Calculated properties

atomic Cl adsorbed on bare anatase TiO2(101), coverage 0.86 per nm² | r²SCAN+rVV10 | shortest bond from adsorbate Cl to surface Ti: 2.53 Å
SiCl2I2 on Si-terminated TiSi(210) (b < c < a setting) | rev-vdW-DF2 (remark: an adsorbate has partly split; some starts fell apart, so it may be short-lived) | shortest bond from adsorbate Cl to surface Ti: 2.53 Å | shortest bond from adsorbate Si to surface Si: 2.43 Å | shortest bond from adsorbate I to surface Ti: 2.89 Å | shortest bond from adsorbate I to surface Si: 3.13 Å | longest Cl-Si bond length within the adsorbate: 2.24 Å | longest Si-I bond length within the adsorbate: 3.09 Å
SiClI2 adsorbed on Si/Ti-terminated Ti5Si3(0001) | rev-vdW-DF2 (remark: the program warned about an electronic state; some starts fell apart, so it may be short-lived) | shortest bond from adsorbate Cl to surface Ti: 2.60 Å | shortest bond from adsorbate Si to surface Ti: 2.59 Å | shortest bond from adsorbate I to surface Ti: 2.96 Å | Cl-Si bond length within the adsorbate: 2.18 Å | Si-I bond length within the adsorbate: 2.57 Å
Cl2 on the bare TiN(100) surface, coverage 0.86 per nm², reacted: split into 2 × Cl (on Ti), 1 Cl-Cl bond opened | rev-vdW-DF2 | shortest bond from adsorbate Cl to surface Ti: 2.32 Å
AlCl3 on unpassivated C54-TiSi2(001), molecular adsorption, coverage 0.64 nm⁻² | optB88-vdW (remark: the thin slab distorts; the surface is metastable, as it has a lower form; at best metastable, as a reacted form is lower in r2SCAN+rVV10; a bond of the surface opens) | shortest bond from adsorbate Cl to surface Ti: 2.48 Å
adsorbed Cl atom on the bare (100) surface of TiC, areal density of adsorbates: 0.82 nm⁻² | vdW-DF2 | shortest bond from adsorbate Cl to surface Ti: 2.36 Å